We ran LAK on trigonal RuIrCo (P3m1) and found that its net magnetic moment μ is 0.8 μ_B/atom.
We ran r2SCAN+SOC on trigonal PbMn₂Cl₆ (P3̄1m) and found that its net magnetic moment μ is 1.1 μ_B/atom.
We ran DFT-HSE06 on monoclinic TiMnO₄ (P2₁/c) (under biaxial strain of -2% in the (001) plane) and found that its net magnetic moment μ is 0.0 μ_B/atom.
When trigonal InMnGaH₆ (P312) is calculated with TASK, the net magnetic moment μ is 0.2 μ_B/atom.
When trigonal Ag₃PrBi₂ (P3̄m1) is calculated with PBEsol+SOC, the net magnetic moment μ is 0.4 μ_B/atom.
When trigonal SnVMoS₆ (P3m1) is calculated with r2SCAN+rVV10, the net magnetic moment μ is 0.1 μ_B/atom.
We ran DD-RSH-CAM on beta-oxygen (O) and found that its net magnetic moment μ is 1.0 μ_B/atom.
When tetragonal CoCu (P4/nmm) (under 10 GPa) is calculated with DFT-PBEsol, the net magnetic moment μ is 0.7 μ_B/atom.
We ran r2SCAN+rVV10 on monoclinic SnVS₃Se (Pm) and found that its net magnetic moment μ is 0.2 μ_B/atom.
We ran HISS on tetragonal Sc₂CoAl (P4/mmm) and found that its net magnetic moment μ is 0.3 μ_B/atom.
When monoclinic MnTaO₄ (P2/c) is calculated with vdW-DF-cx, the net magnetic moment μ is 0.7 μ_B/atom.
We ran DFT-PBEsol on tetragonal Pu₂Rh₂In (P4/mbm) (uniaxial strain ε = +0.8% along [100]) and found that its net magnetic moment μ is 2.0 μ_B/atom.
When tetragonal WCr₂PtN (P4/mmm) is calculated with TM, the net magnetic moment μ is 0.0 μ_B/atom.
When tetragonal Mn₂RuGa (P4/mmm) (cell parameters taken from Mn₂FeGa) is calculated with DFT-PBEsol, the net magnetic moment μ is 1.2 μ_B/atom. Experimentally, Mn2RuGa (C1b, F-43m) has a saturation moment per atom of 0.1 μB (cubic film).
We ran rSCAN on tetragonal Mn₂NiGaN (P4/mmm) and found that its net magnetic moment μ is 0.9 μ_B/atom.
We ran DFT-r2SCAN on trigonal MnPbTeO₆ (P312) (remark: not the ground state) and found that its net magnetic moment μ is 0.3 μ_B/atom.